DFT results

r²SCAN run on Zr-Sn compound ZrSn2 in #63, (111) surface plane finished: surface energy = 0.9 J/m²
band alignment (HSE06, as a correction to r2SCAN+rVV10) run on Ba1 O6 Sr1 Te1 Zn1(111) in #134 finished: HER driving force of conduction-band electrons at pH 7 from HSE06 = 1.17 eV, OER driving force of photogenerated holes at pH 7 from HSE06 = 0.61 eV, limiting overpotential available for splitting neutral water on the most stable crystal face at the HSE06 level = 0.61 eV